DFT results

## Ag$_{2}$CuMgF$_{6}$ [P2$_{1}$/c, No. 14]
DFT (r2SCAN) results
density ρ: 5.72 g/cm3